First-principles data

According to r2SCAN with HSE06 band edges, ZrSi2 on Si(110), with segregated Mo (remark: this method failed its lab check) has an electron barrier of 0.52 eV and a hole barrier of 0.59 eV. At the r2SCAN+rVV10 level, CeO2(111) on a TeO2(110) substrate shows a work of separation of 0.60 J/m², a shortest distance across of 2.22 Å and an interface dipole of -0.25 eV. At the r2SCAN+rVV10 level, Ag(111) on a Si-terminated Mo3Si(110) (A15 structure) substrate shows a work of separation of 2.36 J/m², a work of adhesion (at most twice the metal's surface energy) of 2.36 J/m², a contact angle of 25 degrees and a spacing of 1.97 Å. At the r2SCAN with HSE06 band edges level, a TiNi2Ga/Ga2AsSb(001) stack (remark: this method failed its lab check) shows an electron barrier of 0.05 eV and a hole barrier of 0.36 eV. At the r2SCAN with HSE06 band edges level, an YPd3/c-BN(001) stack (remark: this method failed its lab check) shows an electron barrier of 4.34 eV and a hole barrier of 1.44 eV. According to r2SCAN+rVV10, Ti2AlC(0001) on an YVO4(110) substrate (remark: this method failed a lab check: work of separation) has a work of separation of 2.99 J/m². At the r2SCAN+rVV10 level, Sb2Te3(0001) on a HfS2(0001) substrate shows a work of separation of 0.26 J/m², a shortest distance across of 3.58 Å and an interface dipole of -0.57 eV. According to r2SCAN+rVV10, GaP(110) on a LiZnP(110) substrate has a work of separation of 1.68 J/m², a shortest distance across of 2.41 Å and an interface dipole of 0.97 eV. According to r2SCAN meta-GGA, silver aluminum diselenide (AgAlSe2) (I-42d) (remark: a coarse k-mesh leaves it low) has an electronic permittivity of 6.0. At the r2SCAN with HSE06 band edges level, a ScPt/In2AsP(110) stack (remark: this method failed its lab check) shows an electron barrier of -0.25 eV and a hole barrier of 1.00 eV. According to r2SCAN meta-GGA, thallium substituted for germanium or silicon at the interface of Si0.5Ge0.5 grown on Si(111) (at a coverage of 1.95 × 10¹⁴ atoms cm⁻²) (remark: the alloy is an ordered stand-in) has an energy relative to the main interface site (in place of Si, in the interior of Si) of 0.20 eV, an energy relative to the main interface site (in place of Si, in the sixth atomic layer of Si) of 0.19 eV, an energy relative to the main interface site (in place of Si, in the third atomic layer of Si) of 0.18 eV, an energy relative to the main interface site (in place of Si, in the first atomic layer of Si) of 0.13 eV, an energy relative to the main interface site (in place of Ge, in the first atomic layer of Si0.5Ge0.5) of 0.04 eV and an energy relative to the main interface site (in place of Si, in the first atomic layer of Si0.5Ge0.5) of 0.03 eV. According to r2SCAN+rVV10 with HSE06 band edges, the graphite–ML WSi2N4 interface (remark: this method failed a lab check: a barrier's change between two contacts, against spectra) has an electron barrier of 1.597 eV and a hole barrier of 1.097 eV.